## indium monosulfide (space group C2/m), (010) plane strained biaxially by +1%
PBE+D3(BJ) results
lowest optical phonon frequency at Γ (imaginary shown as negative): 54.86 cm⁻¹

## Ge₆Si₃Sn (space group Cm), ε_[100] = +1.2%, uniaxial
MACE-MPA-0 (machine-learned potential) results
atomic volume: 23 Å3/atom